Simulation summary

Hf(NEtMe)4 adsorbed on hydroxylated bixbyite In2O3(111), with 3.4 bridging OH per nm², coverage 0.56 per nm², intact by rev-vdW-DF2//r2SCAN+rVV10 (remark: not checked against measurements; at best metastable, as a reacted form is lower in r2SCAN+rVV10; a bond of the surface opens) -> E_slab+ads − E_slab − E_ads,free -1.40 eV
BCl3 adsorbed on graphite(0001), coverage 0.77 per nm², intact by r2SCAN+rVV10 (remark: not checked against measurements) -> E_slab+ads − E_slab − E_ads,free -0.42 eV
PH3 adsorbed on α-cristobalite SiO2(101) with 4.9 NH2 per nm², coverage 0.61 per nm², intact by r2SCAN+rVV10 (remark: not checked against measurements; the surface is metastable, as it has a lower form) -> E_slab+ads − E_slab − E_ads,free -0.30 eV
GaMe3 adsorbed on bare WC(0001), ending in W, coverage 1.14 per nm², intact by vdW-DF2 (remark: the same calculation in r2SCAN+rVV10 missed its lab check; at best metastable, as a reacted form is lower in r2SCAN+rVV10) -> E_slab+ads − E_slab − E_ads,free -0.90 eV
CO adsorbed on Ru(0001) with an F precoverage of 11.8 nm⁻², 1.02 nm² cell by optB88-vdW//rev-vdW-DF2 (remark: the same calculation in rev-vdW-DF2 missed its lab check on clean surfaces) -> chemisorption or physisorption energy (negative if bound) -1.42 eV, change in E_ads with respect to the pristine surface (positive = less strongly bound) 0.56 eV
cyclo-C(CH2CH3)CH2CH2CH2CH adsorption structure on RuAl(110) with Al/Ru surface termination by rev-vdW-DF2 (remark: this method missed its lab check) -> chemisorption or physisorption energy (negative if bound) -1.43 eV, ΔE_form (ref. CH4(g) and H2(g)) 4.45 eV
atomic N adsorbed on Ge(111), with one H on each top Ge atom, coverage 0.80 per nm² by rev-vdW-DF2//r2SCAN+rVV10 (remark: not checked against measurements; at best metastable, as a reacted form is lower in r2SCAN+rVV10; a bond of the surface opens) -> E_slab+ads − E_slab − E_ads,free -2.84 eV, adsorption energy relative to ½ N2 2.32 eV
SiH3CH3 adsorbed on Si-terminated IrSi(011) (axes b < a < c) precovered with 7.6 Si per nm², 1.57 nm² cell by RPBE//rev-vdW-DF2 (remark: the same calculation in rev-vdW-DF2 missed its lab check on clean surfaces) -> chemisorption or physisorption energy (negative if bound) 0.20 eV
CH3CH2OH adsorbed on Rh(111) precovered with 1.3 hfac per nm², 1.57 nm² cell, hfac: hexafluoroacetylacetonate by optB88-vdW//rev-vdW-DF2 (remark: the same calculation in rev-vdW-DF2 missed its lab check on clean surfaces) -> chemisorption or physisorption energy (negative if bound) -1.33 eV
clean GaN(10-10) with adsorbed N2O, coverage 1.01 per nm², intact by HSE06-D3//r2SCAN+rVV10 (remark: not checked against measurements) -> E_slab+ads − E_slab − E_ads,free -1.21 eV
BCl3 on fluorinated α-Al2O3(1-102) (8.2 terminal and 8.2 bridging F per nm²), coverage 0.82 per nm², intact by r2SCAN+rVV10 (remark: not checked against measurements; the surface is metastable, as it has a lower form; a bond of the surface opens) -> E_slab+ads − E_slab − E_ads,free -0.71 eV
N2H4 adsorbed on a free monolayer of WS2, coverage 0.72 per nm², intact by ωB97M-V//r2SCAN+rVV10 (remark: not checked against measurements) -> E_slab+ads − E_slab − E_ads,free -0.28 eV
N adatom on clean ZrN(100), coverage 0.73 per nm² by vdW-DF2 (remark: the same calculation in r2SCAN+rVV10 missed its lab check) -> E_slab+ads − E_slab − E_ads,free -5.03 eV, adsorption energy relative to ½ N2 0.09 eV
atomic Cl adsorbed on Al-terminated Al3Ti(110) precovered with 11.4 Cl per nm², 1.4 nm² cell by optB88-vdW//rev-vdW-DF2 (remark: the same calculation in rev-vdW-DF2 missed its lab check on clean surfaces; the surface itself rearranges; the layer rearranges into a lower form than its reference; an adsorbed state may be short-lived; may include a further rebuilding of the surface) -> chemisorption or physisorption energy (negative if bound) -2.98 eV, change in E_ads with respect to the pristine surface (positive = less strongly bound) 0.71 eV
SnCl4 on Si(111) terminated by one H atom per surface Si atom, coverage 0.87 per nm², intact by ωB97M-V//r2SCAN+rVV10 (remark: not checked against measurements) -> E_slab+ads − E_slab − E_ads,free -0.39 eV
pyridine adsorbed on fluorinated wurtzite ZnO(0001), with 5.6 bridging F per nm², coverage 0.92 per nm², intact by r2SCAN+rVV10 (remark: not checked against measurements; the slab has an unscreened polarization field; a bond of the surface opens) -> E_slab+ads − E_slab − E_ads,free -1.57 eV
adsorbed SiHCl3 on Ni–Si-terminated NiSi(010) (lattice constants ordered b < a < c) by optB88-vdW//rev-vdW-DF2 (remark: the same calculation in rev-vdW-DF2 missed its lab check; some starts fell apart, so it may be short-lived) -> chemisorption or physisorption energy (negative if bound) -0.98 eV, formation energy (gas-phase references: HCl, SiH4, H2) -3.48 eV
SiH3(NMe2) adsorbed on hydroxylated MgO(111), with 13.1 bridging OH per nm², coverage 1.09 per nm², intact by rev-vdW-DF2//r2SCAN+rVV10 (remark: not checked against measurements) -> E_slab+ads − E_slab − E_ads,free -0.41 eV
SiMe3(NMe2) adsorbed on bare zinc-blende ZnS(110), coverage 0.82 per nm², intact by HSE06-D3//r2SCAN+rVV10 (remark: the same calculation in r2SCAN+rVV10 missed its lab check) -> E_slab+ads − E_slab − E_ads,free -1.18 eV
adsorbed N2 on rutile TiO2(110) after chlorination to 2.6 terminal plus 2.6 bridging Cl per nm², coverage 0.87 per nm², intact by rev-vdW-DF2//r2SCAN+rVV10 (remark: not checked against measurements; depends on the slab's thickness) -> E_slab+ads − E_slab − E_ads,free -0.34 eV
H2* on CoSi2(111) (Si-terminated) with 9.9 Cl per nm² pre-adsorbed, 1.12 nm² cell by RPBE//rev-vdW-DF2 (remark: the same calculation in rev-vdW-DF2 missed its lab check on clean surfaces; the surface itself rearranges; the layer rearranges into a lower form than its reference; may include a further rebuilding of the surface) -> chemisorption or physisorption energy (negative if bound) 0.01 eV, change in E_ads with respect to the pristine surface (positive = less strongly bound) 0.00 eV
Ni(CH2CHCH2)2 adsorbate on delta-Ni2Si(100) indexed with b < a < c, Ni termination, precovered with CH3 at 6.7 nm⁻², 1.05 nm² cell by r2SCAN+rVV10//rev-vdW-DF2 (remark: the same calculation in rev-vdW-DF2 missed its lab check on clean surfaces) -> chemisorption or physisorption energy (negative if bound) -0.55 eV
CH3CCH adsorbed on Ir(100) by optB88-vdW//rev-vdW-DF2 (remark: the same calculation in rev-vdW-DF2 missed its lab check) -> chemisorption or physisorption energy (negative if bound) -3.55 eV, ΔE_form (ref. CH4(g) and H2(g)) 1.22 eV
CH3 adsorbate on tetragonal WSi2(112) (Si termination) precovered with N(CH3)2 at 4.0 nm⁻², 1.24 nm² cell by optB88-vdW//rev-vdW-DF2 (remark: the same calculation in rev-vdW-DF2 missed its lab check on clean surfaces) -> chemisorption or physisorption energy (negative if bound) -2.54 eV, change in E_ads with respect to the pristine surface (positive = less strongly bound) 0.34 eV
MeOH adsorbed on InP(100)-(2×2), ending in P dimers with one H each, coverage 0.72 per nm², intact by ωB97M-V//r2SCAN+rVV10 (remark: not checked against measurements) -> E_slab+ads − E_slab − E_ads,free -0.53 eV
CH4 adsorbed on Sc/Si-terminated ScSi(010) (axes c < a < b) by RPBE//rev-vdW-DF2 (remark: the same calculation in rev-vdW-DF2 missed its lab check) -> chemisorption or physisorption energy (negative if bound) 0.05 eV
AlCl3 on θ-CuAl2(001), Al-terminated, precovered with dmap at 2.2 nm⁻², 1.83 nm² cell, dmap: 1-dimethylamino-2-propoxide by rev-vdW-DF2 (remark: this method missed its lab check on clean surfaces; the surface itself rearranges; the layer rearranges into a higher form than its reference, and a lower one may exist) -> chemisorption or physisorption energy (negative if bound) -2.00 eV
BuSH adsorbed on bare monoclinic HfO2(-111), coverage 0.76 per nm², intact by RPBE-D3//r2SCAN+rVV10 (remark: not checked against measurements) -> E_slab+ads − E_slab − E_ads,free -1.15 eV
atomic Br adsorbed on Al-terminated D023-ZrAl3(110) by RPBE//rev-vdW-DF2 (remark: the same calculation in rev-vdW-DF2 missed its lab check) -> chemisorption or physisorption energy (negative if bound) -3.22 eV, ΔE_form (ref. HBr(g) and H2(g)) -1.63 eV
GeH4 adsorbed on W(110), with half a layer of O in threefold hollows (2×1), coverage 0.88 per nm², intact by r2SCAN+rVV10 (remark: not checked against measurements; at best metastable, as a reacted form is lower in r2SCAN+rVV10) -> E_slab+ads − E_slab − E_ads,free -0.42 eV
CF4 adsorbate on a clean bixbyite Y2O3(111) slab, coverage 0.52 per nm², intact by r2SCAN+rVV10 (remark: not checked against measurements) -> E_slab+ads − E_slab − E_ads,free -0.42 eV
BCl3 adsorbed on 4H-SiC(000-1), with one H on each top C atom, coverage 1.02 per nm², intact by ωB97M-V//r2SCAN+rVV10 (remark: not checked against measurements) -> E_slab+ads − E_slab − E_ads,free -0.40 eV